{"compound": "Pd2Ni2AgIn5", "space_group": "P3m1, #156", "system": "neutral In monovacancy (V_In) (site 5 of 5), simulation box of 30 atoms", "method": "DFT-PBEsol", "density of states within about 0.4 eV of the Fermi energy [states/eV per atom]": 0.510}
{"compound": "SrGeN2 (001) surface", "space_group": "P2_1/c, #14", "system": "7.9 Å thick layer", "method": "DFT-r2SCAN", "surface energy σ [J/m2]": 1.28}